Task: estimate the PBEsol+DMFT result for Zr4VC3N2 (R-3m).
Answer: computed Eg 0.00 eV

Task: estimate the HSE06 result for InAlB2P4 (I-42m).
Answer: computed Eg 1.26 eV

Task: estimate the HSE06 result for InAl3P2SbAs (Cm) (-2% (100) biaxial strain) (remark: doubtful).
Answer: effective mass of electrons 0.31 m_e

Q: What does rev-vdW-DF2 give for TiSnPtSe6 (Cm)?
A: The ΔEf is -0.59 eV atom⁻¹.